DFT results

compound, case, method, remark, defect level (+2/+1) above EV of a-InGaZnO4 [eV]
Al on Ga's site near the interface of amorphous Al2O3 on amorphous InGaZnO4, "0.3 Å into the amorphous InGaZnO4 from interface 2, at a site bonded to 5 O", HISS, one site in one model; a metastable level in HSE06; involves a charge at which the stack's own anions bond to each other; not converged with the cell's size; the same calculation in HSE06 missed its lab check, 2.35
"near-interface O vacancy with added SH, for a-SiO2 on a-InGaZnO4", 0.8 Å into the amorphous InGaZnO4 from interface 1, TASK, one site in one model; a metastable level in HSE06; the glass itself may hold the carrier; the passivant doesn't stay bonded at the defect; includes a wider rearrangement of the stack; the same calculation in HSE06 missed its lab check, 0.20
interstitial O atom in the vicinity of the a-HfO2/a-InGaZnO4 interface, "5.5 Å into the amorphous HfO2 from interface 2, bonded to 2 Hf + 1 O at charge +2, bonded to 3 Hf at charge -2", TASK, one site in one model; a metastable level in HSE06; the glass itself may hold the carrier; the defect moves or rebonds away from this site; its depth differs with its charge; the same calculation in HSE06 missed its lab check, 0.44